Simulation summary

Formula	Symmetry	System	Theory	Calculated bandgap [eV]	experimental value
monoclinic In2Ga5N4As3	Cm	-	OFR2	0.00	-
fluorite-type BaF2	-	-3% biaxial strain in the (001) plane	GW (G0W0 from PBE)	9.72	unstrained BaF2 (Fm-3m): band gap 10.6 eV
orthorhombic In3Al2P4Sb	Imm2	on the lattice of In3Al2P4As	HLE16	1.10	-
orthorhombic Hf3SeS	Cmcm	-	HSE06	0.00	-
CdZn3S2Se2	Pm	-	r2SCAN	1.89	-
Zr4CO3	P2/m	-	HSE06	0.00	-
KSc2F7	Cmmm	-	DD-r2SCANH+SOC	11.98	-
orthorhombic Ta7Mo	Cmmm	-2.4% biaxial strain in the (010) plane, other dimensions held	WC	0.00	-
rhombohedral Sc2SnSb	R-3m	-	OFR2	0.00	-
monoclinic RbKTl2Cu4Te4	C2/m	-	HSE06	1.21	-
trigonal HfTi3Ge2C6	P3m1	on the lattice of HfTi3Si2C6	B1WC	1.65	-
triclinic HfAu4Zn	P-1	-	HSE03	0.00	-
orthorhombic Ga5N3PAs	Imm2	-	vdW-DF-cx	0.00	-
monoclinic Ag2Ga2S3Te	C2	-3% biaxial strain in the (001) plane	HSE06	2.06	-
monoclinic Pt2Ge2TeS	P2_1	-	HSE06	0.59	-
hexagonal ZrAuIn	P6_3mc	-	HSEsol	0.00	-